DFT results

r²SCAN+U gives Ni2O8Te3 (C2/c) a vibrational free energy F_vib at T = 50 K of 63 meV per atom, a vibrational free energy F_vib at T = 100 K of 61 meV per atom, a vibrational free energy F_vib at T = 200 K of 51 meV per atom, a vibrational free energy F_vib at T = 298 K of 33 meV per atom, a vibrational free energy F_vib at T = 600 K of -59 meV per atom and a vibrational free energy F_vib at T = 1000 K of -236 meV per atom. r²SCAN + spin-orbit coupling predicts that OsSbSe (P21/c) (remark: The undoped crystal's own electrons and holes change the coefficient by 10 μV/K or more up to 10¹⁸ per cm³ at 900 K, and the second set's often at heavier doping and lower temperature too. Those values hang on the gap, and on giving electrons and holes the same relaxation time. r2SCAN usually makes a gap too narrow. HSE06 gives these bands a gap of 1.63 eV) has a thermoelectric power of the undoped crystal at 600 K with density-of-states scattering of 354 uV/K and a thermoelectric power of the undoped crystal at 900 K with density-of-states scattering of 195 uV/K. DFT-r2SCAN predicts that Cu3S2Te2V (Cmm2) (remark: signs depend on the cell's orientation) has an ionic contribution to the electro-optic coefficient r33 of -0.34 pm/V, an ionic contribution to the electro-optic coefficient r51 of 0.09 pm/V, an ionic contribution to the electro-optic coefficient r42 of -0.39 pm/V, an ionic contribution to the electro-optic coefficient r13 of 0.94 pm/V and an ionic contribution to the electro-optic coefficient r23 of -0.15 pm/V. DFT-r2SCAN gives C5HfZr4 (I4/mmm) an electron-phonon resistivity at 300 K of 19.0 μΩ·cm. DFT-r2SCAN predicts that low-temperature Ir2LaSi2 has a directionally averaged linear thermal expansion coefficient αL at 100 K of 4.9 ppm/°C, a directionally averaged linear thermal expansion coefficient αL at 200 K of 6.9 ppm/°C, a directionally averaged linear thermal expansion coefficient αL at room temperature of 7.5 ppm/°C, a directionally averaged linear thermal expansion coefficient αL at 400 K of 7.8 ppm/°C, a directionally averaged linear thermal expansion coefficient αL at 500 K of 7.9 ppm/°C and a directionally averaged linear thermal expansion coefficient αL at 700 K of 7.9 ppm/°C. DFT-r2SCAN gives Bi2CaO6Ti (R3) a vibrational free energy F_vib at T = 50 K of 55 meV per atom, a vibrational free energy F_vib at T = 100 K of 52 meV per atom, a vibrational free energy F_vib at T = 200 K of 39 meV per atom, a vibrational free energy F_vib at T = 298 K of 18 meV per atom, a vibrational free energy F_vib at T = 600 K of -85 meV per atom and a vibrational free energy F_vib at T = 1000 K of -278 meV per atom. r²SCAN + spin-orbit coupling predicts that electrons as charge carriers in IrSiTe (P21/c) (remark: The undoped crystal's own electrons and holes change the coefficient by 10 μV/K or more up to 10¹⁸ per cm³ at 900 K, and the second set's often at heavier doping and lower temperature too. Those values hang on the gap, and on giving electrons and holes the same relaxation time. r2SCAN usually makes a gap too narrow. HSE06 gives these bands a gap of 1.51 eV) has a Seebeck coefficient S at room temperature and doping concentration 1e+18 cm⁻³ of -594 uV/K, a Seebeck coefficient S at room temperature and doping concentration 1e+19 cm⁻³ of -399 uV/K, a Seebeck coefficient S at room temperature and doping concentration 1e+20 cm⁻³ of -226 uV/K and a Seebeck coefficient S at room temperature and doping concentration 1e+21 cm⁻³ of -99 uV/K. HSE06 + spin-orbit coupling predicts that electrons as charge carriers in PRhZr (Pnma) has a maximum power factor divided by relaxation time at room temperature of 6.1 ×10¹⁰ W/(m K² s), a maximum power factor divided by relaxation time at 600 K of 13 ×10¹⁰ W/(m K² s) and a maximum power factor divided by relaxation time at 900 K of 17 ×10¹⁰ W/(m K² s). r²SCAN+rVV10 gives barium bromoiodide (Pnma) an energy above the ground-state hull of 0.0 meV per atom, an E_coh of 4.09 eV/atom, a theoretical density of 5.16 g/cm³ and a heat of formation with spin-orbit effects included of -2.361 eV/atom. In experiments on BaIBr (Pnma), the density is 5.2 g/cm³ (single crystal, Eu-doped). DFT-r2SCAN predicts that Mg2ZnWO6 (R3) has a volume of 10.7 Å³/atom. DFT-r2SCAN gives barium aluminum tantalate (R-3m) (T/K = 600) a phonon frequency below which 50% of the heat is carried of 58 1/cm and a phonon frequency below which 90% of the heat is carried of 263 1/cm. DFT-r2SCAN predicts that NaGaO2 (Pna21) has a Frohlich constant for electrons of 1.60, a binding energy of the electron polaron of 110 meV, an electron-polaron mass m_pol of 0.50 m₀, a hole Fröhlich coupling constant of 4.37, a hole-polaron binding energy Eb of 315 meV and a polaron-renormalised hole mass of 9.5 m₀.